According to PBE0-D3(BJ)//ωB97X-D3(BJ), gaseous Nb(NEt2)3 (name: tris(diethylamido)niobium) (remark: the singlet is spin-contaminated, so the true gap may differ much) has a singlet–triplet electronic energy gap (E_S − E_T) of 0.32 eV. According to r²SCAN, an In atom (neighbours O at 2.02, 2.07 and 2.16 Å; nearest metal In at 3.12 Å; 2.83 Å from the defect) with the most spin in its sphere at interstitial H (charge 0; as a hydroxyl; nearest metals Ga at 2.4 Å, Ga at 2.6 Å, In at 2.7 Å, In at 2.8 Å and Ga at 2.8 Å) in amorphous In-Ga oxide (In:Ga = 1:1) (remark: not checked against measurements; a learned potential made the glass; this method's Ga and In couplings were 30 to 70% too small in two measured radicals; the isotropic part lacks core polarization; this form is never the stable one in HSE06) has a ¹¹⁵In isotropic hyperfine coupling constant of 4672 MHz, a smallest-magnitude principal value of the ¹¹⁵In hyperfine tensor of 4556 MHz, a ¹¹⁵In hyperfine coupling tensor principal component (intermediate in magnitude) of 4562 MHz and a ¹¹⁵In hyperfine coupling tensor principal component (largest in magnitude) of 4897 MHz.